First-principles data

EI fragmentation CoI(CO) + e⁻ → [CO]⁺ + CoI + 2e⁻ (gas phase) / r2SCAN-D4//ωB97X-D3(BJ) (remark: not checked against measurements) / thermochemical threshold energy at 0 K: 16.10 eV
gas-phase ion-pair formation e⁻ + Cu(acac)(N2) → Cu(N2)⁺ + acac⁻ + e⁻, acac: acetylacetonato / PBE0-D3(BJ)//ωB97X-D3(BJ) (remark: not checked against measurements) / thermochemical threshold energy at 0 K: 8.25 eV
gas-phase ion-pair formation e⁻ + TiCpBr3 → TiBr3⁻ + Cp⁺ + e⁻ / PBE0-D3(BJ)//ωB97X-D3(BJ) (remark: not checked against measurements) / thermochemical threshold energy at 0 K: 9.13 eV
gas-phase dissociative electron attachment e⁻ + ZnMe(OSiMe3) → Zn(OSiMe3) + CH3⁻ / B2GP-PLYP-D3(BJ)//ωB97X-D3(BJ) (remark: not checked against measurements) / thermochemical threshold energy at 0 K: 3.24 eV
gas-phase O⁺ formation via e⁻ + PO → P + O⁺ + 2e⁻ / r2SCAN-D4//ωB97X-D3(BJ) (remark: not checked against measurements) / thermochemical threshold energy at 0 K: 19.78 eV
reaction CH2CN(g) + e⁻ → CHCN(g) + H⁻(g), parent molecule: cyanomethyl radical / r2SCAN-D4//ωB97X-D3(BJ) (remark: not checked against measurements) / thermochemical threshold energy at 0 K: 3.53 eV
the gas-phase dissociative electron attachment e⁻ + Ti(NH2)4 → Ti(NH2)3⁻ + NH2 / CCSD(T)//ωB97X-D3(BJ) (remark: not checked against measurements; a ground state's spin is unsure) / thermochemical threshold energy at 0 K: 3.86 eV
gas-phase ion-pair formation e⁻ + Si(iBu)Cl2 → Si(iBu)Cl⁺ + Cl⁻ + e⁻ / B2GP-PLYP-D3(BJ)//ωB97X-D3(BJ) (remark: not checked against measurements) / thermochemical threshold energy at 0 K: 7.93 eV
gas-phase dissociative electron attachment e⁻ + GaMe3(NMe3) → GaMe2(NMe3) + CH3⁻ / B2GP-PLYP-D3(BJ)//ωB97X-D3(BJ) (remark: not checked against measurements) / thermochemical threshold energy at 0 K: 3.36 eV
gas-phase ion-pair dissociation e⁻ + SiH3Cl → SiH3⁺ + Cl⁻ + e⁻ / r2SCAN-D4//ωB97X-D3(BJ) (remark: not checked against measurements) / thermochemical threshold energy at 0 K: 9.29 eV
gas-phase dissociative ionization e⁻ + GaH2(SiMe3) → GaH(SiMe3) + H⁺ + 2 e⁻ / ωB97M-V//ωB97X-D3(BJ) (remark: not checked against measurements) / thermochemical threshold energy at 0 K: 16.75 eV
reaction HOCl(g) + e⁻ → OH(g) + Cl⁻(g) / CCSD(T)//ωB97X-D3(BJ) (remark: not checked against measurements) / thermochemical threshold energy at 0 K: -1.22 eV
process AsH2(SiH3)(g) + e⁻ → AsH(SiH3)⁺(g, rearranged) + H(g) + 2e⁻ / CCSD(T)//ωB97X-D3(BJ) (remark: not checked against measurements) / thermochemical threshold energy at 0 K: 11.19 eV
gas-phase DEA reaction CHF2 + e⁻ → CF2⁻ + H / CCSD(T)//ωB97X-D3(BJ) (remark: not checked against measurements) / thermochemical threshold energy at 0 K: 2.52 eV
the gas-phase dissociative ionization e⁻ + HfEt(NMe2)3 → Hf(NMe2)3⁺ + C2H5 + 2 e⁻ / ωB97M-V//ωB97X-D3(BJ) (remark: not checked against measurements) / thermochemical threshold energy at 0 K: 8.52 eV
reaction SiF(NH2)(g) + e⁻ → Si(NH2)(g) + F⁻(g) / CCSD(T)//ωB97X-D3(BJ) (remark: not checked against measurements) / thermochemical threshold energy at 0 K: 2.99 eV
gas-phase dissociative electron attachment e⁻ + AsH2(NMe2) → AsH2⁻ + NMe2 / PBE0-D3(BJ)//ωB97X-D3(BJ) (remark: not checked against measurements) / thermochemical threshold energy at 0 K: 1.01 eV
gas-phase DI channel e⁻ + MoO2Cl(NH2) → 2e⁻ + MoO2(NH2)⁺ + Cl / B2GP-PLYP-D3(BJ)//ωB97X-D3(BJ) (remark: not checked against measurements) / thermochemical threshold energy at 0 K: 12.68 eV
reaction VOBr2(g) + e⁻ → VBr2(g) + O⁻(g) / r2SCAN-D4//ωB97X-D3(BJ) (remark: not checked against measurements) / thermochemical threshold energy at 0 K: 4.74 eV
gas-phase DI channel e⁻ + CH2FCHF2 → 2e⁻ + CH2FCHF⁺ + F, parent molecule: 1,1,2-trifluoroethane / B2GP-PLYP-D3(BJ)//ωB97X-D3(BJ) (remark: this method's mean absolute error is over its lab check's limit) / thermochemical threshold energy at 0 K: 13.47 eV
gas-phase dissociative electron attachment e⁻ + PhCF3 → Ph⁻ + CF3, parent molecule: trifluoromethylbenzene / PBE0-D3(BJ)//ωB97X-D3(BJ) (remark: not checked against measurements) / thermochemical threshold energy at 0 K: 3.62 eV
gas-phase dissociative ionization e⁻ + SrMe → Sr + CH3⁺ + 2 e⁻ / ωB97M-V//ωB97X-D3(BJ) (remark: not checked against measurements) / thermochemical threshold energy at 0 K: 11.07 eV
gas-phase electron-impact dissociative ionization PI + e⁻ → P⁺ + I + 2e⁻ / ωB97M-V//ωB97X-D3(BJ) (remark: not checked against measurements) / thermochemical threshold energy at 0 K: 12.38 eV
dissociative electron ionisation of an isolated CH2=CHCN molecule into H⁺, neutral CHCHCN and 2 outgoing electrons, parent molecule: acrylonitrile / r2SCAN-D4//ωB97X-D3(BJ) / thermochemical threshold energy at 0 K: 18.21 eV